First-principles data

compound	case	functional	remark	result
amorphous InGaO_x (In/Ga = 1/2)	O atom (bonded to 2 In and 2 Ga; to 1 In and 2 Ga without the defect; 2.23 Å from the defect) at an O vacancy (charge +2; the missing O was bonded to 3 Ga; nearest metals Ga at 2.0 Å, Ga at 2.1 Å, Ga at 2.2 Å, In at 3.2 Å and Ga at 3.7 Å)	HSE06 on r2SCAN geometries	such values missed their lab check; a learned potential made the glass; includes a lasting rearrangement of the glass	nuclear quadrupole coupling constant C_Q of ¹⁷O -3.85 MHz
amorphous InGaO_x (In/Ga = 1/1)	O atom (bonded to 2 In and 2 Ga; 2.67 Å from the defect) at an O vacancy holding two H (charge 0; as two H on metals; the missing O was bonded to 3 Ga; nearest metals Ga at 1.6 Å, Ga at 2.1 Å, Ga at 2.4 Å, In at 3.3 Å and Ga at 3.4 Å)	LAK on r2SCAN geometries	such values missed their lab check; a learned potential made the glass; includes a lasting rearrangement of the glass	nuclear quadrupole coupling constant C_Q of ¹⁷O 2.69 MHz
amorphous InZnO_x (In/Zn = 1/5)	O atom (bonded to 1 In and 3 Zn; 2.96 Å from the defect) at an O vacancy holding one H (charge +1; as H on metal; the missing O was bonded to 4 Zn; nearest metals Zn at 1.9 Å, Zn at 2.0 Å, Zn at 2.0 Å, Zn at 2.6 Å and In at 3.0 Å)	r²SCAN	such values missed their lab check; a learned potential made the glass	nuclear quadrupole coupling constant C_Q of ¹⁷O 2.39 MHz; electric-field-gradient (EFG) asymmetry η 0.41
amorphous InGaZnO_x (In/Ga/Zn molar ratio 2/1/2)	O atom (bonded to 1 In, 1 Ga and 1 Zn; 3.19 Å from the defect) at an O vacancy holding two H (charge +2; as one H on metal and a hydroxyl; the missing O was bonded to 1 In, 1 Ga and 1 Zn; nearest metals Ga at 1.7 Å, In at 2.3 Å, Zn at 2.4 Å, In at 3.3 Å and Zn at 3.4 Å)	HSE06 on r2SCAN geometries	such values missed their lab check; a learned potential made the glass	nuclear quadrupole coupling constant C_Q of ¹⁷O 5.68 MHz
amorphous GaZnO_x (Ga/Zn = 2/1)	O atom (bonded to 2 Ga and 1 Zn; 2.86 Å from the defect) at an O vacancy holding two H (charge +2; as one H on metal and a hydroxyl; the missing O was bonded to 2 Ga and 1 Zn; nearest metals Ga at 1.8 Å, Ga at 1.9 Å, Zn at 3.2 Å, Ga at 3.4 Å and Ga at 3.5 Å)	r²SCAN	such values missed their lab check; a learned potential made the glass	nuclear quadrupole coupling constant C_Q of ¹⁷O 5.18 MHz; electric-field-gradient (EFG) asymmetry η 0.33
amorphous InGaZnO_x (In/Ga/Zn molar ratio 2/1/3)	O atom (bonded to 1 In and 3 Zn at 1.95 to 2.13 Å), melt-quench model no. 6, without defects	LAK on r2SCAN geometries	such values missed their lab check; a learned potential made the glass	nuclear quadrupole coupling constant C_Q of ¹⁷O 2.37 MHz
amorphous InGaZnO_x (In/Ga/Zn molar ratio 1/3/6)	O atom (bonded to 1 Ga and 2 Zn; 2.71 Å from the defect) at an O vacancy holding two H (charge 0; as two H on metals; the missing O was bonded to 2 Ga and 1 Zn; nearest metals Ga at 1.8 Å, Ga at 1.9 Å, Zn at 2.5 Å, Ga at 2.6 Å and Zn at 3.2 Å)	r²SCAN	such values missed their lab check; a learned potential made the glass	nuclear quadrupole coupling constant C_Q of ¹⁷O 3.71 MHz; electric-field-gradient (EFG) asymmetry η 0.34
amorphous InGaO_x (In/Ga = 2/1)	O atom (bonded to 2 In and 1 Ga; 2.53 Å from the defect) at an O vacancy holding one H (charge -1; as H on metal; the missing O was bonded to 2 In and 2 Ga; nearest metals In at 1.9 Å, Ga at 2.1 Å, In at 2.2 Å, Ga at 2.3 Å and Ga at 3.4 Å)	LAK on r2SCAN geometries	such values missed their lab check; a learned potential made the glass; it may ionize in a larger cell; metals trap two of the electrons, and in HSE06 such forms are almost never as stable as charge +1; includes a lasting rearrangement of the glass	nuclear quadrupole coupling constant C_Q of ¹⁷O 4.84 MHz
amorphous InGaZnO_x (In/Ga/Zn molar ratio 3/2/1)	O atom (bonded to 3 In and 1 Zn; 2.82 Å from the defect) at interstitial H (charge -1; as a hydroxyl; nearest metals Ga at 2.5 Å, In at 2.7 Å, In at 2.9 Å, In at 2.9 Å and In at 3.0 Å)	LAK on r2SCAN geometries	such values missed their lab check; a learned potential made the glass; it may ionize in a larger cell; metals trap two of the electrons, and in HSE06 such forms are almost never as stable as charge +1; includes a lasting rearrangement of the glass	nuclear quadrupole coupling constant C_Q of ¹⁷O -2.54 MHz
amorphous InGaZnO_x (In/Ga/Zn molar ratio 2/3/1)	O atom (bonded to 1 In, 1 Ga and 2 Zn; 3.53 Å from the defect) at interstitial H (charge +1; as a hydroxyl; nearest metals Ga at 2.5 Å, In at 2.6 Å, Ga at 2.7 Å, In at 2.9 Å and Ga at 2.9 Å)	r²SCAN	such values missed their lab check; a learned potential made the glass	nuclear quadrupole coupling constant C_Q of ¹⁷O 2.12 MHz; electric-field-gradient (EFG) asymmetry η 0.45
amorphous In-Ga-Zn oxide (In:Ga:Zn = 2:1:1)	O atom (bonded to 2 Ga and 1 Zn; to 1 In, 2 Ga and 1 Zn without the defect; 1.56 Å from the defect) at an O vacancy (charge +2; the missing O was bonded to 1 In, 2 Ga and 1 Zn; nearest metals In at 1.9 Å, Ga at 2.2 Å, Zn at 2.2 Å, Ga at 2.3 Å and Zn at 2.9 Å)	r²SCAN	such values missed their lab check; a learned potential made the glass; the sign means little, as η is near 1	nuclear quadrupole coupling constant C_Q of ¹⁷O 3.95 MHz; electric-field-gradient (EFG) asymmetry η 0.95
amorphous InGaZnO_x (In/Ga/Zn molar ratio 5/1/6)	O atom (bonded to 2 In and 2 Zn; 3.36 Å from the defect) at an O vacancy with one H 2.6 Å away (charge -1; as H on metal; the missing O was bonded to 2 In and 2 Zn; the metals nearest to the vacant site are In at 1.6 Å, In at 1.9 Å, Zn at 2.6 Å, Zn at 2.7 Å and Zn at 2.9 Å)	r²SCAN	such values missed their lab check; a learned potential made the glass; it may ionize in a larger cell; metals trap two of the electrons, and in HSE06 such forms are almost never as stable as charge +1	nuclear quadrupole coupling constant C_Q of ¹⁷O -2.41 MHz; electric-field-gradient (EFG) asymmetry η 0.82
amorphous In2O3	O atom (bonded to 4 In; 3.42 Å from the defect) at an O vacancy (charge +2; the missing O was bonded to 3 In; nearest metals In at 2.0 Å, In at 2.1 Å, In at 2.2 Å, In at 3.4 Å and In at 3.6 Å)	r²SCAN	such values missed their lab check; a learned potential made the glass	nuclear quadrupole coupling constant C_Q of ¹⁷O -1.11 MHz; electric-field-gradient (EFG) asymmetry η 0.41
amorphous In-Zn oxide (In:Zn = 1:2)	O atom (neighbours Zn at 1.98 Å (which has 4 O), In at 2.18 Å (5 O), In at 2.23 Å (6 O), Zn at 2.24 Å (3 O); 3.2 Å from the defect) at an O vacancy (charge 0; the missing O was bonded to 3 Zn; nearest metals Zn at 1.5 Å, Zn at 1.7 Å, Zn at 1.7 Å, Zn at 2.9 Å and Zn at 3.2 Å)	r²SCAN	such values missed their lab check; a learned potential made the glass	nuclear quadrupole coupling constant C_Q of ¹⁷O 2.21 MHz; electric-field-gradient (EFG) asymmetry η 0.32
amorphous InZnO_x (In/Zn = 1/1)	O atom (bonded to 2 In and 2 Zn; to 1 In and 2 Zn without the defect; 3.32 Å from the defect) at interstitial H (charge -1; as a hydroxyl; nearest metals Zn at 2.4 Å, Zn at 2.5 Å, Zn at 2.8 Å, Zn at 2.8 Å and Zn at 2.8 Å)	HSE06 on r2SCAN geometries	such values missed their lab check; a learned potential made the glass; it may ionize in a larger cell; metals trap two of the electrons, and in HSE06 such forms are almost never as stable as charge +1; the sign means little, as η is near 1	nuclear quadrupole coupling constant C_Q of ¹⁷O -2.56 MHz
amorphous Ga-Zn oxide (Ga:Zn = 5:1)	O atom (bonded to 2 Ga and 1 Zn at 1.86 to 2.09 Å), defect-free, quenched sample 6	LAK on r2SCAN geometries	such values missed their lab check; a learned potential made the glass	nuclear quadrupole coupling constant C_Q of ¹⁷O 5.31 MHz
amorphous-phase Ga2O3	O atom (bonded to 3 Ga; 3.63 Å from the defect) at interstitial H (charge +1; as a hydroxyl; nearest metals Ga at 2.5 Å, Ga at 2.5 Å, Ga at 2.8 Å, Ga at 2.9 Å and Ga at 3.2 Å)	r²SCAN	such values missed their lab check; a learned potential made the glass; includes a lasting rearrangement of the glass	nuclear quadrupole coupling constant C_Q of ¹⁷O 4.61 MHz; electric-field-gradient (EFG) asymmetry η 0.55
amorphous InGaZnO_x (In/Ga/Zn molar ratio 1/2/1)	O atom (bonded to 1 In and 2 Ga; 3.65 Å from the defect) at an O vacancy (charge 0; the missing O was bonded to 1 In and 2 Ga; nearest metals Ga at 1.4 Å, Ga at 1.5 Å, In at 3.3 Å, In at 3.4 Å and Ga at 3.5 Å)	r²SCAN	such values missed their lab check; a learned potential made the glass; includes a lasting rearrangement of the glass; the sign means little, as η is near 1	nuclear quadrupole coupling constant C_Q of ¹⁷O -5.28 MHz; electric-field-gradient (EFG) asymmetry η 0.99
amorphous GaZnO_x (Ga/Zn = 1/1)	O atom (bonded to 3 Ga; 3.11 Å from the defect) at interstitial H (charge -1; as a hydroxyl; nearest metals Ga at 2.5 Å, Zn at 2.6 Å, Zn at 2.7 Å, Ga at 2.7 Å and Ga at 3.6 Å)	LAK on r2SCAN geometries	such values missed their lab check; a learned potential made the glass; metals trap two of the electrons; includes a lasting rearrangement of the glass	nuclear quadrupole coupling constant C_Q of ¹⁷O 4.66 MHz
amorphous In-Ga-Zn oxide (In:Ga:Zn = 1:4:1)	O atom (bonded to 1 In and 3 Ga; 2.92 Å from the defect) at an O vacancy holding two H (charge +2; as one H on metal and a hydroxyl; the missing O was bonded to 1 In, 1 Ga and 1 Zn; nearest metals Ga at 2.0 Å, In at 2.2 Å, Zn at 2.2 Å, Ga at 3.2 Å and Ga at 3.8 Å)	r²SCAN	such values missed their lab check; a learned potential made the glass	nuclear quadrupole coupling constant C_Q of ¹⁷O 2.33 MHz; electric-field-gradient (EFG) asymmetry η 0.28
non-crystalline InGaZnO4 formed by cooling at 3 kelvin per picosecond	O atom (bonded to 2 Ga and 1 Zn; 3.77 Å from the defect) at interstitial H (charge -1; as a hydroxyl; nearest metals Zn at 2.5 Å, In at 2.6 Å, In at 2.7 Å, In at 2.7 Å and In at 2.7 Å)	HSE06 on r2SCAN geometries	such values missed their lab check; a learned potential made the glass; metals trap two of the electrons, and in HSE06 such forms are almost never as stable as charge +1; includes a lasting rearrangement of the glass	nuclear quadrupole coupling constant C_Q of ¹⁷O 4.10 MHz
amorphous GaZnO_x (Ga/Zn = 1/2)	O atom (bonded to 1 Ga and 2 Zn; 2.72 Å from the defect) at interstitial H (charge +1; as a hydroxyl; nearest metals Ga at 2.3 Å, Zn at 2.4 Å, Ga at 2.4 Å, Ga at 2.6 Å and Zn at 2.7 Å)	LAK on r2SCAN geometries	such values missed their lab check; a learned potential made the glass	nuclear quadrupole coupling constant C_Q of ¹⁷O 3.04 MHz
amorphous InGaO_x (In/Ga = 3/1)	O atom (bonded to 3 In and 1 Ga; 3.03 Å from the defect) at an O vacancy (charge +2; the missing O was bonded to 2 In and 1 Ga; nearest metals Ga at 2.1 Å, In at 2.5 Å, In at 2.7 Å, In at 3.1 Å and In at 3.2 Å)	HSE06 on r2SCAN geometries	such values missed their lab check; a learned potential made the glass	nuclear quadrupole coupling constant C_Q of ¹⁷O 2.24 MHz
amorphous InGaZnO_x (In/Ga/Zn molar ratio 5/1/3)	O atom (bonded to 3 In and 1 Zn; 3.86 Å from the defect) at an O vacancy holding two H (charge +2; as one H on metal and a hydroxyl; the missing O was bonded to 2 In, 1 Ga and 1 Zn; nearest metals In at 2.2 Å, Zn at 2.2 Å, In at 2.3 Å, Ga at 2.3 Å and In at 3.4 Å)	r²SCAN	such values missed their lab check; a learned potential made the glass	nuclear quadrupole coupling constant C_Q of ¹⁷O -2.85 MHz; electric-field-gradient (EFG) asymmetry η 0.65
amorphous In-Zn oxide (In:Zn = 2:1)	O atom (bonded to 2 In and 2 Zn; 3.92 Å from the defect) at interstitial H (charge -1; as a hydroxyl; nearest metals Zn at 2.4 Å, Zn at 2.6 Å, In at 2.7 Å, In at 2.8 Å and In at 2.8 Å)	LAK on r2SCAN geometries	such values missed their lab check; a learned potential made the glass; it may ionize in a larger cell; metals trap two of the electrons, and in HSE06 such forms are almost never as stable as charge +1	nuclear quadrupole coupling constant C_Q of ¹⁷O 4.15 MHz
amorphous InGaZnO_x (In/Ga/Zn molar ratio 1/1/2)	O atom (bonded to 1 Ga and 3 Zn; 2.88 Å from the defect) at an O vacancy with one H 2.2 Å away (charge -1; as H on metal; the missing O was bonded to 2 Ga and 1 Zn; the metals nearest to the vacant site are Ga at 1.6 Å, Zn at 1.7 Å, Ga at 2.7 Å, Zn at 3.1 Å and Zn at 3.2 Å)	HSE06 on r2SCAN geometries	such values missed their lab check; a learned potential made the glass; metals trap two of the electrons, and in HSE06 such forms are almost never as stable as charge +1; includes a lasting rearrangement of the glass	nuclear quadrupole coupling constant C_Q of ¹⁷O -2.93 MHz
amorphous GaZnO_x (Ga/Zn = 1/5)	O atom (bonded to 3 Zn; to 4 Zn without the defect; 3.16 Å from the defect) at interstitial H (charge -1; as a hydroxyl; nearest metals Zn at 2.4 Å, Zn at 2.5 Å, Zn at 2.5 Å, Zn at 2.6 Å and Ga at 2.8 Å)	r²SCAN	such values missed their lab check; a learned potential made the glass; metals trap two of the electrons, and in HSE06 such forms are almost never as stable as charge +1; includes a lasting rearrangement of the glass	nuclear quadrupole coupling constant C_Q of ¹⁷O 3.57 MHz; electric-field-gradient (EFG) asymmetry η 0.48